DFT results

hybrid DFT (HSE06) gives AlCuNiTi in F-43m, cubic (remark: doubtful: it includes the strain energy of another functional's geometry) a formation energy of -0.49 eV/atom.
r2SCAN+D3(BJ)-ATM predicts that neutral Ar_{i} in C2MgZr3 in P63/mmc, hexagonal (supercell size: 36 atoms) has a density of states within about 0.4 eV of the Fermi level of 0.478 states/eV per atom.
DFT (PBEsol) predicts that Ca2RuGa in R3m has a volume of 27.3 Å³/atom.
DFT (PBEsol) predicts that the (010) facet of B4Ti3 in Immm, orthorhombic (8.1-Å-thick slab) has a surface energy of 3.90 J/m2.
vdW-DF2 predicts that a (110) film of Ag3CuAl2 (about 9 Å thick (on the ordered crystal's own axes)) has a work function of 4.43 eV.
DFT (PBEsol) predicts that neutral Vac_{Ge} (site 1 of 5) in Ge7Sn in C2/m, monoclinic (supercell of 32 atoms, under germanium-rich conditions) has a formation energy of 1.78 eV.
DFT (PBEsol) gives neutral Pd_{Sn} in PdSn2 in Fm-3m, cubic (supercell of 24 atoms, under tin-rich conditions) a formation energy of 1.57 eV.
hybrid DFT (HSE06) predicts that the (11-20) facet of H2HfTe in R3m, rhombohedral (10.6-Å-thick slab) has a distance between the film's outermost nuclei of 9.822 Å and a shortest distance between two atoms of 1.875 Å.
DFT (LDA) gives Ni_{Si} (site 3 of 3) in moissanite-6H (carborundum) (1 of 24 replaced) (remark: doubtful: the moment doesn't fit the electron count, so bands are partly filled on this k-mesh) a net spin moment of the cell of 0.867 μB and a largest spin moment on one atom of 0.407 μB.
mTASK predicts that a two-dimensional structure of Pt2SSe2Te in P21, monoclinic (2 monolayers) (remark: doubtful) has an electron affinity of 4.02 eV.
DFT (r2SCAN) gives Pt_{Rh} (site 2 of 2) in As2RhSi3 in P1, triclinic (1 of 6 replaced) a lattice constant a of 5.212 Å, a lattice constant b of 5.695 Å, a lattice constant c of 7.843 Å, a mean distance from the doped site to its 6 nearest neighbours of 2.479 Å and a change in volume per atom of 0.832 %.
DFT (PBEsol) gives VAsTe in Immm a volume of 18.6 Å³/atom.
hybrid DFT (HSE06) gives Zn_{Se} (site 2 of 3) in ZrSe3 (zirconium triselenide) in P21/m, monoclinic (1 of 24 replaced) (remark: doubtful: it includes the strain energy of another functional's geometry) a substitution energy of 0.68 eV.
DFT (PBEsol) predicts that Ag3Ca2Mg in P-3m1, trigonal has a density of states within about 0.4 eV of the Fermi level of 0.514 states/eV per atom, a shear modulus (Hill average) of 13.63 GPa, a Young's modulus (Hill average) of 37.40 GPa, an elastic constant C11 of 71.88 GPa, an elastic constant C12 of 42.06 GPa and an elastic constant C13 of 32.12 GPa.
DFT (r2SCAN) gives Al15Ca2Cu8Pb in C2, monoclinic a density of states within about 0.4 eV of the Fermi level of 0.233 states/eV per atom.
DFT (r2SCAN) gives AuBi6Pt in C2/m, monoclinic a lattice constant a of 14.14 Å, a lattice constant b of 10.01 Å and a lattice constant c of 10.04 Å.